Calculated properties

formula & space group & theory & remark & result \\
\hline
Sn3N4 & P31c & r2SCAN meta-GGA & - & elastic tensor component C33 200.0 GPa; elastic tensor component C44 46.14 GPa \\
KFe2Sb2 & I4/mmm & DFT (PBE) & doubtful & D(E) averaged from about 0.2 eV below to about 0.2 eV above EF 0.384 states/eV per atom \\